DFT results

1. the reaction CH3NH* → CH3N* + H* on Al/Rh-terminated RhAl(110): harmonic transition-state theory on optB88-vdW//rev-vdW-DF2 (remark: the same calculation in rev-vdW-DF2 missed its lab check on barriers) base-10 logarithm of the forward reaction rate constant in s⁻¹ at 200 °C 5.9, base-10 logarithm of the forward reaction rate constant in s⁻¹ at 300 °C 7.2, base-10 logarithm of the forward reaction rate constant in s⁻¹ at 400 °C 8.2, log10 of the reverse rate coefficient in s⁻¹ per surface site at 300 °C, for unit coverages of the reacting species 3.6
2. the reaction CH3CCH2* → CH3CCH* + H* on Si-terminated C54-TiSi2(111): harmonic transition-state theory on r²SCAN+rVV10//rev-vdW-DF2 (remark: the same calculation in rev-vdW-DF2 missed its lab check on barriers) base-10 logarithm of the forward reaction rate constant in s⁻¹ at 200 °C 7.1, base-10 logarithm of the forward reaction rate constant in s⁻¹ at 300 °C 8.1, base-10 logarithm of the forward reaction rate constant in s⁻¹ at 400 °C 8.9, log10 of the reverse rate coefficient in s⁻¹ per surface site at 300 °C, for unit coverages of the reacting species 6.8
3. the reaction CCN* → C2* + N* on Ru(10-15): harmonic transition-state theory on RPBE//rev-vdW-DF2 base-10 logarithm of the forward reaction rate constant in s⁻¹ at 200 °C -3.1, base-10 logarithm of the forward reaction rate constant in s⁻¹ at 300 °C -0.3, base-10 logarithm of the forward reaction rate constant in s⁻¹ at 400 °C 1.6, log10 of the reverse rate coefficient in s⁻¹ per surface site at 300 °C, for unit coverages of the reacting species -7.8
4. splitting of chemisorbed AlHCl into adsorbed AlCl and a hydrogen adatom on Al-terminated Al3Ti(110): harmonic transition-state theory on r²SCAN+rVV10//rev-vdW-DF2 (remark: the same calculation in rev-vdW-DF2 missed its lab check on barriers) base-10 logarithm of the forward reaction rate constant in s⁻¹ at 200 °C 9.5, base-10 logarithm of the forward reaction rate constant in s⁻¹ at 300 °C 10.2, base-10 logarithm of the forward reaction rate constant in s⁻¹ at 400 °C 10.7, log10 of the reverse rate coefficient in s⁻¹ per surface site at 300 °C, for unit coverages of the reacting species 10.5
5. the reaction cyclo[CH(SiCl3)CHCHCHCH]* → (Cp)* + SiCl3* on Co/Si-terminated CoSi(100): harmonic transition-state theory on optB88-vdW//rev-vdW-DF2 (remark: the same calculation in rev-vdW-DF2 missed its lab check on barriers) base-10 logarithm of the forward reaction rate constant in s⁻¹ at 200 °C 0.1, base-10 logarithm of the forward reaction rate constant in s⁻¹ at 300 °C 2.3, base-10 logarithm of the forward reaction rate constant in s⁻¹ at 400 °C 3.9, log10 of the reverse rate coefficient in s⁻¹ per surface site at 300 °C, for unit coverages of the reacting species -5.9, log10 of the reactive sticking coefficient at 300 °C -2.8
6. CH3CHCH2* → CH2CHCH2* + H* on Ir(211) already carrying 3.7 × 10¹⁴ O adatoms/cm², simulation cell of 1.09 nm² in the surface plane: harmonic transition-state theory on optB88-vdW//rev-vdW-DF2 (remark: the same calculation in rev-vdW-DF2 missed its lab check on clean surfaces' barriers; the barrier may be too high, as the path starts above the reactants' lowest state) base-10 logarithm of the forward reaction rate constant in s⁻¹ at 200 °C 6.9, base-10 logarithm of the forward reaction rate constant in s⁻¹ at 300 °C 7.8, base-10 logarithm of the forward reaction rate constant in s⁻¹ at 400 °C 8.5, log10 of the reverse rate coefficient in s⁻¹ per surface site at 300 °C, for unit coverages of the reacting species 5.7
7. the reaction Mo((CH3)3CN)(NH2)* → Mo((CH3)3CNH)(NH)* on Mo/N-terminated β-Mo2N(001): harmonic transition-state theory on r²SCAN+rVV10//rev-vdW-DF2 (remark: the same calculation in rev-vdW-DF2 missed its lab check on barriers; the program warned about an electronic state; a much lower path may exist) base-10 logarithm of the forward reaction rate constant in s⁻¹ at 200 °C -14.6, base-10 logarithm of the forward reaction rate constant in s⁻¹ at 300 °C -9.7, base-10 logarithm of the forward reaction rate constant in s⁻¹ at 400 °C -6.3
8. splitting of SiCl2N(CH3)2* into N(CH3)2* and SiCl2* on the NbSi2(10-12) surface with silicon as the outermost layer: harmonic transition-state theory on RPBE//rev-vdW-DF2 base-10 logarithm of the forward reaction rate constant in s⁻¹ at 200 °C 8.7, base-10 logarithm of the forward reaction rate constant in s⁻¹ at 300 °C 9.6, base-10 logarithm of the forward reaction rate constant in s⁻¹ at 400 °C 10.2, log10 of the reverse rate coefficient in s⁻¹ per surface site at 300 °C, for unit coverages of the reacting species 9.9
9. splitting of chemisorbed SiF3I into adsorbed SiF2I and a fluorine adatom on Si-terminated NiSi2(111): harmonic transition-state theory on rev-vdW-DF2 (remark: this method missed its lab check on barriers; the path may rise further; only an estimate, as no saddle converged) base-10 logarithm of the forward reaction rate constant in s⁻¹ at 200 °C 7.2, base-10 logarithm of the forward reaction rate constant in s⁻¹ at 300 °C 8.0, base-10 logarithm of the forward reaction rate constant in s⁻¹ at 400 °C 8.6, log10 of the reverse rate coefficient in s⁻¹ per surface site at 300 °C, for unit coverages of the reacting species 1.9, log10 of the reactive sticking coefficient at 300 °C -5.6
10. SiH3Cl(ads) → SiH3(ads) + Cl(ads) on the Mo(111) surface: harmonic transition-state theory on RPBE//rev-vdW-DF2 (remark: it probably has a faster way to split) base-10 logarithm of the forward reaction rate constant in s⁻¹ at 200 °C 11.7, base-10 logarithm of the forward reaction rate constant in s⁻¹ at 300 °C 11.8, base-10 logarithm of the forward reaction rate constant in s⁻¹ at 400 °C 12.0, log10 of the reverse rate coefficient in s⁻¹ per surface site at 300 °C, for unit coverages of the reacting species -4.5, log10 of the reactive sticking coefficient at 300 °C 0.0
11. dissociation of adsorbed CH3CHCH2 into adsorbed CH3CHCH and H on the Al/Ni-terminated NiAl(110) surface: harmonic transition-state theory on optB88-vdW//rev-vdW-DF2 (remark: the same calculation in rev-vdW-DF2 missed its lab check on barriers) base-10 logarithm of the forward reaction rate constant in s⁻¹ at 200 °C 4.7, base-10 logarithm of the forward reaction rate constant in s⁻¹ at 300 °C 6.0, base-10 logarithm of the forward reaction rate constant in s⁻¹ at 400 °C 7.0, log10 of the reverse rate coefficient in s⁻¹ per surface site at 300 °C, for unit coverages of the reacting species 6.4, log10 of the reactive sticking coefficient at 300 °C -8.0
12. the reaction SiCl3N(C(CH3)(NCH3))(CH3)* → SiCl2N(C(CH3)(NCH3))(CH3)* + Cl* on Ru/Si-terminated CsCl-type RuSi(110): harmonic transition-state theory on optB88-vdW//rev-vdW-DF2 (remark: the same calculation in rev-vdW-DF2 missed its lab check on barriers; an adsorbed state has a lower form, perhaps behind a barrier; a lower, chelated state may have been missed) base-10 logarithm of the forward reaction rate constant in s⁻¹ at 200 °C 4.9, base-10 logarithm of the forward reaction rate constant in s⁻¹ at 300 °C 6.1, base-10 logarithm of the forward reaction rate constant in s⁻¹ at 400 °C 7.0
13. splitting of chemisorbed CHOH into adsorbed COH and a hydrogen adatom on Al-terminated Al3Ta(110): harmonic transition-state theory on rev-vdW-DF2 (remark: this method missed its lab check on barriers) base-10 logarithm of the forward reaction rate constant in s⁻¹ at 200 °C 3.6, base-10 logarithm of the forward reaction rate constant in s⁻¹ at 300 °C 5.5, base-10 logarithm of the forward reaction rate constant in s⁻¹ at 400 °C 6.8, log10 of the reverse rate coefficient in s⁻¹ per surface site at 300 °C, for unit coverages of the reacting species 9.8
14. CH3CCHC* → CH2CCHC* + H* on the Al-terminated θ-CuAl2(001) surface: harmonic transition-state theory on optB88-vdW//rev-vdW-DF2 (remark: the same calculation in rev-vdW-DF2 missed its lab check on barriers; the surface itself rearranges) base-10 logarithm of the forward reaction rate constant in s⁻¹ at 200 °C 3.0, base-10 logarithm of the forward reaction rate constant in s⁻¹ at 300 °C 4.6, base-10 logarithm of the forward reaction rate constant in s⁻¹ at 400 °C 5.7, log10 of the reverse rate coefficient in s⁻¹ per surface site at 300 °C, for unit coverages of the reacting species 8.9
15. reaction BC* → B* + C* on Si-terminated tetragonal WSi2(112): harmonic transition-state theory on optB88-vdW//rev-vdW-DF2 (remark: the same calculation in rev-vdW-DF2 missed its lab check on barriers; the surface itself rearranges) base-10 logarithm of the forward reaction rate constant in s⁻¹ at 200 °C -5.4, base-10 logarithm of the forward reaction rate constant in s⁻¹ at 300 °C -2.2, base-10 logarithm of the forward reaction rate constant in s⁻¹ at 400 °C 0.1
16. WCl6(ads) → WCl5(ads) + Cl(ads) on the W(110) surface: harmonic transition-state theory on rev-vdW-DF2 (remark: this method missed its lab check on barriers; it probably has a faster way to split) base-10 logarithm of the forward reaction rate constant in s⁻¹ at 200 °C 11.3, base-10 logarithm of the forward reaction rate constant in s⁻¹ at 300 °C 11.6, base-10 logarithm of the forward reaction rate constant in s⁻¹ at 400 °C 11.7, log10 of the reverse rate coefficient in s⁻¹ per surface site at 300 °C, for unit coverages of the reacting species -22.3, log10 of the reactive sticking coefficient at 300 °C 0.0
17. the reaction PF* → F* + P* on Rh(211): harmonic transition-state theory on RPBE//rev-vdW-DF2 base-10 logarithm of the forward reaction rate constant in s⁻¹ at 200 °C 2.6, base-10 logarithm of the forward reaction rate constant in s⁻¹ at 300 °C 4.4, base-10 logarithm of the forward reaction rate constant in s⁻¹ at 400 °C 5.7, log10 of the reverse rate coefficient in s⁻¹ per surface site at 300 °C, for unit coverages of the reacting species 4.1
18. the reaction Ti(NH2)CpCl2* → Ti(NH2)CpCl* + Cl* on N/Ti-terminated TiN(100): harmonic transition-state theory on optB88-vdW//rev-vdW-DF2 (remark: the same calculation in rev-vdW-DF2 missed its lab check on barriers) base-10 logarithm of the forward reaction rate constant in s⁻¹ at 200 °C 11.2, base-10 logarithm of the forward reaction rate constant in s⁻¹ at 300 °C 11.5, base-10 logarithm of the forward reaction rate constant in s⁻¹ at 400 °C 11.6, log10 of the reverse rate coefficient in s⁻¹ per surface site at 300 °C, for unit coverages of the reacting species 8.6
19. reaction Ti(N(CH3)2)2* → Ti(CH3NCH2)(N(CH3)2)* + H* on Al-terminated γ-TiAl(110): harmonic transition-state theory on RPBE//rev-vdW-DF2 (remark: may include the slab's own magnetism; the barrier may be too low, as DFT didn't follow the whole path) base-10 logarithm of the forward reaction rate constant in s⁻¹ at 200 °C 7.6, base-10 logarithm of the forward reaction rate constant in s⁻¹ at 300 °C 8.5, base-10 logarithm of the forward reaction rate constant in s⁻¹ at 400 °C 9.2
20. decomposition step of surface-bound cyclic CH2CHCHCHCHCHCHCH to cyclic CCHCH2CHCHCHCHCH plus adsorbed H on Cu(111): harmonic transition-state theory on rev-vdW-DF2 (remark: this method missed its lab check on barriers) base-10 logarithm of the forward reaction rate constant in s⁻¹ at 200 °C -0.7, base-10 logarithm of the forward reaction rate constant in s⁻¹ at 300 °C 1.8, base-10 logarithm of the forward reaction rate constant in s⁻¹ at 400 °C 3.6, log10 of the reverse rate coefficient in s⁻¹ per surface site at 300 °C, for unit coverages of the reacting species 7.8
21. CH3NH* → CH3N* + H* on the Si-terminated (10-11) surface of hexagonal MoSi2: harmonic transition-state theory on rev-vdW-DF2 (remark: this method missed its lab check on barriers) base-10 logarithm of the forward reaction rate constant in s⁻¹ at 200 °C 2.8, base-10 logarithm of the forward reaction rate constant in s⁻¹ at 300 °C 4.7, base-10 logarithm of the forward reaction rate constant in s⁻¹ at 400 °C 6.0, log10 of the reverse rate coefficient in s⁻¹ per surface site at 300 °C, for unit coverages of the reacting species 4.1
22. dissociation of adsorbed CH3NCH2 into adsorbed CH2NCH2 and H on the Al/Co-terminated CoAl(110) surface: harmonic transition-state theory on RPBE//rev-vdW-DF2 base-10 logarithm of the forward reaction rate constant in s⁻¹ at 200 °C 5.0, base-10 logarithm of the forward reaction rate constant in s⁻¹ at 300 °C 6.4, base-10 logarithm of the forward reaction rate constant in s⁻¹ at 400 °C 7.5, log10 of the reverse rate coefficient in s⁻¹ per surface site at 300 °C, for unit coverages of the reacting species 5.8, log10 of the reactive sticking coefficient at 300 °C -3.6
23. CHC(C)NH2(ads) → CC(C)NH2(ads) + H(ads) on the Co(0001) surface: harmonic transition-state theory on rev-vdW-DF2 (remark: this method missed its lab check on barriers) base-10 logarithm of the forward reaction rate constant in s⁻¹ at 200 °C 7.6, base-10 logarithm of the forward reaction rate constant in s⁻¹ at 300 °C 8.6, base-10 logarithm of the forward reaction rate constant in s⁻¹ at 400 °C 9.3, log10 of the reverse rate coefficient in s⁻¹ per surface site at 300 °C, for unit coverages of the reacting species 8.7
24. splitting of CH3OH* into CH3* and OH* on the RuAl(100) surface with aluminum as the outermost layer: harmonic transition-state theory on rev-vdW-DF2 (remark: this method missed its lab check on barriers; a structure isn't fully relaxed) base-10 logarithm of the forward reaction rate constant in s⁻¹ at 200 °C 5.9, base-10 logarithm of the forward reaction rate constant in s⁻¹ at 300 °C 7.4, base-10 logarithm of the forward reaction rate constant in s⁻¹ at 400 °C 8.5, log10 of the reverse rate coefficient in s⁻¹ per surface site at 300 °C, for unit coverages of the reacting species -8.5, log10 of the reactive sticking coefficient at 300 °C -2.5
25. SiH3CH3* ⟶ SiH2CH3* + H* at the Si-terminated (011) facet of IrSi (lattice constants b < a < c): harmonic transition-state theory on RPBE//rev-vdW-DF2 (remark: the saddle has no imaginary mode on a rigid slab; it probably has a faster way to split; the saddle is mainly another motion than the bond's breaking; the reactant is unbound in this method, so this means little) base-10 logarithm of the forward reaction rate constant in s⁻¹ at 200 °C 11.3, base-10 logarithm of the forward reaction rate constant in s⁻¹ at 300 °C 11.5, base-10 logarithm of the forward reaction rate constant in s⁻¹ at 400 °C 11.6
26. SiCl3OCH(CH2N(CH3)2)(CH3)* → SiCl3* + dmap* on the Ni/Si-terminated NiSi(111) surface, dmap: 1-dimethylamino-2-propoxide: harmonic transition-state theory on RPBE//rev-vdW-DF2 (remark: it probably has a faster way to split; only an estimate, as no saddle converged; the reactant is unbound in this method, so this means little) base-10 logarithm of the forward reaction rate constant in s⁻¹ at 200 °C -6.3, base-10 logarithm of the forward reaction rate constant in s⁻¹ at 300 °C -3.1, base-10 logarithm of the forward reaction rate constant in s⁻¹ at 400 °C -0.9
27. Ta(HF)(NH)* decomposition to Ta(NH)* and HF* over the N-terminated (10-11) facet of epsilon-TaN: harmonic transition-state theory on optB88-vdW//rev-vdW-DF2 (remark: the same calculation in rev-vdW-DF2 missed its lab check on barriers; the barrier may be far too high, as the path may not begin at the reactant's lowest pose; only an estimate, as no saddle converged; a reactant or product has no intact minimum; further bonds break past the saddle) base-10 logarithm of the forward reaction rate constant in s⁻¹ at 200 °C 7.0, base-10 logarithm of the forward reaction rate constant in s⁻¹ at 300 °C 8.2, base-10 logarithm of the forward reaction rate constant in s⁻¹ at 400 °C 9.1
28. the reaction CH2NH* → CHNH* + H* on Co/Si-terminated CoSi2(110): harmonic transition-state theory on rev-vdW-DF2 (remark: this method missed its lab check on barriers) base-10 logarithm of the forward reaction rate constant in s⁻¹ at 200 °C 7.8, base-10 logarithm of the forward reaction rate constant in s⁻¹ at 300 °C 8.6, base-10 logarithm of the forward reaction rate constant in s⁻¹ at 400 °C 9.3, log10 of the reverse rate coefficient in s⁻¹ per surface site at 300 °C, for unit coverages of the reacting species 10.0, log10 of the reactive sticking coefficient at 300 °C 0.0
29. the reaction CH3C(CH3)N* → CH3C(CH2)N* + H* on Ni(111): harmonic transition-state theory on r²SCAN+rVV10//rev-vdW-DF2 (remark: the same calculation in rev-vdW-DF2 missed its lab check on barriers) base-10 logarithm of the forward reaction rate constant in s⁻¹ at 200 °C 4.5, base-10 logarithm of the forward reaction rate constant in s⁻¹ at 300 °C 5.9, base-10 logarithm of the forward reaction rate constant in s⁻¹ at 400 °C 6.8, log10 of the reverse rate coefficient in s⁻¹ per surface site at 300 °C, for unit coverages of the reacting species 7.0